DFT results

Calculations on Co₂GeNiSi (P-6m2, hexagonal) (at 6 GPa) with hybrid DFT (HSE06) yield a calculated band gap of 0.00 eV.